Calculated properties

1. BaAu2SnSeS3 (P1): PBEsol average electron effective mass 0.40 m0
2. CsRbSrSe2O8 (R3m): r2SCAN (remark: doubtful) harmonic mean of the directional hole effective masses 7.855 m0
3. NaSbSeS (P2/m, no. 10): PBEsol+D3 (remark: doubtful: it includes the strain energy of another functional's geometry) enthalpy of mixing ΔH_mix from the R-3m end members NaSbSe2 and NaSbS2 11.40 meV per atom
4. zirconium disulfide(001) slab (Fd-3m, no. 227), t_film = 10.3 Å: HSE06 surface formation energy 0.51 J m⁻²
5. GaV3N (Cmcm, no. 63): rev-vdW-DF2 electronic DOS in a window of about ±0.4 eV centered on the Fermi energy 0.760 states/eV per atom
6. germanium monosulfide (Amm2, no. 38), neutral hydrogen at an interstitial site (H_i), in the germanium-rich limit, using a cell of 24 atoms: r2SCAN+rVV10 defect formation enthalpy ΔH_f 0.75 eV
7. Pt16PdNi15 (I4/mmm, no. 139): r2SCAN electronic DOS in a window of about ±0.4 eV centered on the Fermi energy 1.040 states/eV per atom, spin polarisation of the electronic states near the Fermi level -56.99 %, maximum local spin moment 0.992 Bohr magnetons
8. Sn5S6(110) slab (C2/m, no. 12), t_film = 11.8 Å: SOGGA (remark: doubtful: the cells may differ in a second way, such as a distortion that only some of them made, so their differences needn't come from the stated change) VBM depth below vacuum 5.02 eV
9. Al2RhFe(110) slab (P4/mmm, no. 123), t_film = 8.2 Å: PBEsol total magnetic moment per atom 0.37 μ_B/atom
10. Ti4C3Ge (P63/mmc), Hf substituting for Ti (6-fold site), 3.12% Hf: PBEsol electronic DOS in a window of about ±0.4 eV centered on the Fermi energy 0.272 states/eV per atom
11. Au2Ca2Ba (I4/mmm, no. 139): PBEsol lowest optical-branch frequency at the BZ center (negative for an imaginary mode) 43.28 1/cm
12. LaCoO3 (Pnma), (100) surface, 8.0 Å film: HSE06 total magnetic moment per atom 0.40 μ_B/atom
13. LN-type zinc metatitanate: RS-DDH computed max. energy gap near E_F 4.825 eV, computed occupied-unoccupied gap 4.825 eV; vs experimental value: ZnTiO3 (R-3): band gap = 3.1 eV
14. Ni5Pt2Fe2, (100) film, approximately 12 Å thick, indexed in the unit cell of the ordered structure: BEEF-vdW workfunction 5.14 eV
15. GaRbSbH (P3m1, no. 156), neutral antisite gallium on the antimony sublattice (Ga_Sb), 36-atom cell, μ_i = μ_i(pure element): r2SCAN defect formation enthalpy ΔH_f 1.62 eV
16. Al6P5Sb(100) slab (C2, no. 5), t_film = 5.9 Å: HSE06 average nearest-neighbor distance 2.365 angstrom, extent of the slab's atomic coordinates along the surface normal 4.285 angstrom, min. internuclear distance 2.329 angstrom
17. Al16Ir2TiHf3 (I4mm, no. 107): r2SCAN+D3(BJ)-ATM electronic DOS in a window of about ±0.4 eV centered on the Fermi energy 0.361 states/eV per atom, enthalpy of mixing ΔH_mix from the P4/mmm end members Hf2IrAl8 and Ti2IrAl8 2.126 meV per atom
18. Al3Cu7Ag2(010) slab (Imm2, no. 44), t_film = 11.1 Å: r2SCAN+D3(BJ)-ATM workfunction 4.51 eV
19. InZnAsSe (R3m, no. 160): SOGGA V/N 25.2 A^3/atom
20. NiRu2B2 (P4/mbm, no. 127), substitutional copper impurity at the ruthenium site (Cu_Ru), site fraction 1/16: optB86b-vdW electronic DOS in a window of about ±0.4 eV centered on the Fermi energy 0.643 states/eV per atom
21. Pd3Te3Se (Cm, no. 8): HSE06+D3(BJ) (remark: doubtful: it includes the strain energy of another functional's geometry) enthalpy of mixing ΔH_mix from the R-3m end members Pd3Te4 and Pd3Se4 4.819 meV per atom
22. Zr2Hf6CN7 (Pmmm, no. 47), neutral zirconium monovacancy (V_Zr) (next to 2 C and 4 N), 32-atom simulation cell: AM05 electronic DOS in a window of about ±0.4 eV centered on the Fermi energy 0.242 states/eV per atom
23. Ca2Au2Zn (P4/mbm): HSE06 computed band gap E_g 0.00 eV
24. strontium trisulfide(100) slab (Aea2, no. 41), t_film = 10.1 Å: HSE06 electron affinity χ 2.98 eV